Computed values

Calculations on the reaction Si-H* + BuSH → Si-SBu* + H2 (BuSH = butanethiol) on (101) surface of α-cristobalite SiO2 with 4.9 Si–H bonds per nm² (1.63 nm² cell, gas at 10 Pa) with transition-state theory on ωB97M-V//r2SCAN+rVV10 (remark: r2SCAN+rVV10 missed its lab check on sticking probabilities) yield an activation energy for reaction out of the adsorbed state from the Arrhenius equation at 250 °C of 2.17 eV, a log10(k/s⁻¹) from the adsorbed state at 250 °C of -9.2, a log10(k_rev/s⁻¹) at 250 °C of -16.2 and a log10 of the probability of reaction per gas-surface collision at 250 °C of -22.4.
Calculations on the reaction BuNH2 → C4H10N* + H* (by C-H scission; BuNH2 = butylamine) on clean (110) facet of W (1.13 nm² cell, gas at 10 Pa) with transition-state theory on optB88-vdW//r2SCAN+rVV10 (remark: r2SCAN+rVV10 missed its lab check on sticking probabilities) yield an activation energy for reaction out of the adsorbed state from the Arrhenius equation at 250 °C of 0.54 eV, a log10(k/s⁻¹) from the adsorbed state at 250 °C of 7.1, a log10(k_rev/s⁻¹) at 250 °C of 3.1 and a log10 of the probability of reaction per gas-surface collision at 250 °C of 0.0.
Calculations on the reaction Hf(NEtMe)4 → HfC12H32N4(H)* (in which the surface's O-H bond parts, with what it took from the surface in brackets; Hf(NEtMe)4 = tetrakis(ethylmethylamido)hafnium) at a full inhibitor layer of acetic acid (bound by AcOH + OH* → C2H3O2* + H2O; 6.7 per nm²), less one molecule per cell, on a-HfO2 with a surface OH coverage of 6.7 per nm² (1.19 nm² cell, gas at 10 Pa) with transition-state theory on r2SCAN+rVV10 (remark: not checked against measurements; crowded by its periodic images; one patch of a glass that a learned potential made; with estimated vibrations) yield an activation energy for reaction out of the adsorbed state from the Arrhenius equation at 250 °C of 0.78 eV, a lg(A/s⁻¹) for the forward reaction of the adsorbed reactant, T = 250 °C of 13.1, a log10(k/s⁻¹) from the adsorbed state at 250 °C of 5.6 and a log10 of the gross forward rate per site in s⁻¹ at 250 °C, not corrected for the reverse reaction of -5.8.
With transition-state theory on optB88-vdW//r2SCAN+rVV10, we obtain for the reaction O-H* + MoCl5 → O-MoCl4* + HCl at a full inhibitor layer of iodoethane (bound by EtI + H* → C2H5* + HI; 4.5 per nm²), less one molecule per cell, on a-Al2O3 with a surface OH coverage of 7.2 per nm² (1.11 nm² cell, gas at 10 Pa) (remark: not checked against measurements; one patch of a glass that a learned potential made; the slab has a lower form; with estimated vibrations) an activation energy for reaction out of the adsorbed state from the Arrhenius equation at 400 °C of 0.66 eV, a log10(k/s⁻¹) from the adsorbed state at 400 °C of 6.7, a log10(k_rev/s⁻¹) at 400 °C of 7.4 and a log10 of the probability of reaction per gas-surface collision at 400 °C of -4.4.
Calculations on the reaction [C6H4N3]* + MoO2Cl2 → Cl* + [C6H4N3]MoO2Cl at a full inhibitor layer of benzotriazole (bound by benzotriazole + NH2* → C6H4N3* + NH3; 3.4 per nm²), less one molecule per cell, on non-crystalline Si3N4 with 4.3 surface NH2 and 4.3 surface NH per square nanometer (1.16 nm² cell, gas at 10 Pa) with transition-state theory on HSE06-D3(BJ)//r2SCAN+rVV10 (remark: not checked against measurements; from a constrained structure, not a true saddle; its edge-sharing tetrahedra may be unusually reactive; one patch of a glass that a learned potential made; the slab has a lower form; with estimated vibrations) yield an activation energy for reaction out of the adsorbed state from the Arrhenius equation at 400 °C of 1.22 eV, a log10(k/s⁻¹) from the adsorbed state at 400 °C of 4.1, a log10(k_rev/s⁻¹) at 400 °C of 11.4 and a log10 of the probability of reaction per gas-surface collision at 400 °C of -3.8.
With transition-state theory on rev-vdW-DF2//r2SCAN+rVV10, we obtain for the reaction Ru(tmm)(CO)3 → Ru(tmm)(CO)2* + CO* (Ru(tmm)(CO)3 = tricarbonyl(trimethylenemethane)ruthenium) at a full inhibitor layer of butylphosphonic acid (bound by BuPO3H2 → PC4H10O3* + ½ H2; 5.6 per nm²), less one molecule per cell, on pristine TiN(100) (1.78 nm² cell, gas at 10 Pa) (remark: not checked against measurements; from a constrained structure, not a true saddle; with estimated vibrations) an activation energy for reaction out of the adsorbed state from the Arrhenius equation at 250 °C of 4.13 eV, a log10(k/s⁻¹) from the adsorbed state at 250 °C of -28.5 and a log10 of the probability of reaction per gas-surface collision at 250 °C of -42.9.
Calculations on the reaction WF6 → WF5* + F* on clean (0001) facet of Ru (1.01 nm² cell, gas at 10 Pa) with transition-state theory on r2SCAN+rVV10 (remark: this method missed its lab check on sticking probabilities; a higher saddle may lie on the way) yield an activation energy for reaction out of the adsorbed state from the Arrhenius equation at 250 °C of 0.02 eV, a lg(A/s⁻¹) for the forward reaction of the adsorbed reactant, T = 250 °C of 12.9, a log10(k/s⁻¹) from the adsorbed state at 250 °C of 12.6, a log10(k_rev/s⁻¹) at 250 °C of 8.9 and a log10 of the gross forward rate per site in s⁻¹ at 250 °C, not corrected for the reverse reaction of 4.1.
With transition-state theory on rev-vdW-DF2//r2SCAN+rVV10, we obtain for the reaction HfCp(NMe2)3 → C11H22HfN3* + H* (by C-H scission; HfCp(NMe2)3 = (cyclopentadienyl)tris(dimethylamido)hafnium) at a full inhibitor layer of 1-hexyne (bound by BuCCH → C6H9* + ½ H2; 6.1 per nm²) on clean (111) facet of Cu (1.48 nm² cell, gas at 10 Pa) (remark: not checked against measurements; a surface atom is drawn up, over an unknown barrier; from a constrained structure, not a true saddle; with estimated vibrations) an activation energy for reaction out of the adsorbed state from the Arrhenius equation at 250 °C of 4.68 eV, a log10(k/s⁻¹) from the adsorbed state at 250 °C of -32.4 and a log10 of the probability of reaction per gas-surface collision at 250 °C of -48.5.